Simulation summary

Calculations on a (11-4) slab of Zn4MnTe5 (zinc manganese telluride) [Cm] (outermost layer Zn4MnTe5, subsurface Zn4MnTe5, from the bulk band edges) with HSE06 hybrid DFT yield an ionization potential of 5.75 eV.
With r²SCAN+rVV10, we obtain for a (100) slab of Cs3SbO3 [P213] (outermost layer O, subsurface Cs, SbO and O, from the bulk band edges) an ionization potential of 4.43 eV.
Calculations on a (110) slab of B1 strontium monotelluride (outermost layer half a layer of SrTe, subsurface SrTe, from the bulk band edges) with HSE06 hybrid DFT yield an ionization potential of 4.93 eV.
With r2SCAN meta-GGA, we obtain for a (110) slab of Cd4OS3 [Pmn21] (outermost layer CdO, subsurface Cd, from the bulk band edges) an ionization potential of 5.93 eV.